{"compound": "α-cristobalite SiO₂(101) slab bearing 4.9 single silanols (≡Si-OH) per square nanometer of surface", "system": "band of the O-H stretch of OH bonded to Si (2 modes per cell) at the reacting site after the step Ga-O-H* + HfCl4 → Ga-O-HfCl3* + HCl (earlier: GaMe3 binds at O-H and loses Me as CH4, then H2O replaces the grafted group's Me with OH, releasing CH4 (twice)), 1.6 nm² cell", "method": "rev-vdW-DF2", "remark": "the product may have lower forms", "mean bond distance of the stretching bonds [Å]": 0.973}